Simulation summary

According to ωB97M-V//ωB97X-D3(BJ), gaseous AcOtBu (name: tert-butyl acetate) (remark: the ion is at best metastable) has a C 2p weight in the excess-electron MO of the fragmented anion of 72 %, a H 1s weight in the excess-electron MO of the fragmented anion of 22 % and a ⟨r²⟩^(1/2) of the extra electron's orbital in the dissociated anion of 1.7 angstrom.
According to ωB97M-V//ωB97X-D3(BJ), gaseous tBuCl (name: tert-butyl chloride) has a C 2p weight in the excess-electron MO of the fragmented anion of 72 %, a H 1s weight in the excess-electron MO of the fragmented anion of 22 % and a ⟨r²⟩^(1/2) of the extra electron's orbital in the dissociated anion of 1.7 angstrom.
At the ωB97M-V//ωB97X-D3(BJ) level, gaseous AcOEt (name: ethyl acetate) (remark: the ion is at best metastable) shows a C 2p weight in the excess-electron MO of the fragmented anion of 92 %, a H 1s weight in the excess-electron MO of the fragmented anion of 7 % and a ⟨r²⟩^(1/2) of the extra electron's orbital in the dissociated anion of 1.3 angstrom.
At the ωB97M-V//ωB97X-D3(BJ) level, gaseous Pt(CO)3(NH3) (name: amminetricarbonylplatinum) shows a C 2p weight in the excess-electron MO of the fragmented anion of 62 %, an O 2p weight in the excess-electron MO of the fragmented anion of 23 %, an excess-electron orbital weight outside the occupied shells of the isolated atoms (dissociated anion) of 13 % and a ⟨r²⟩^(1/2) of the extra electron's orbital in the dissociated anion of 2.4 angstrom.